Computed values

Crystal & Method & Result \\
\hline
hexagonal MnTe(0001)/cubic SiGe(110) & r2SCAN+rVV10 & interface separation energy 1.26 J/m²; minimum distance across the interface d_min 2.53 Å; potential step due to the interface dipole 0.336 eV \\
W(110) coating on W2C(111) & r2SCAN+rVV10 & work of interfacial separation per unit area 4.76 J/m²; min(W_sep, 2γ_metal) 4.76 J/m²; θ_c 77.5 deg; interfacial separation 1.63 Å \\
interface of In0.5625Ga0.4375As with In0.6875Ga0.3125P, pseudomorphic on InP(001) & HSE06 + spin-orbit coupling & electron barrier from the first layer into the second layer 0.407 eV; hole barrier from the first layer into the second layer 0.321 eV; calculated bandgap of the first layer 0.601 eV; calculated bandgap of the second layer 1.33 eV \\
C2/c Ta6S(001) on Fm-3m Au(111) & r2SCAN+rVV10 & interface separation energy 4.17 J/m²; minimum distance across the interface d_min 2.69 Å; work function of the film minus that of the substrate -1.57 eV \\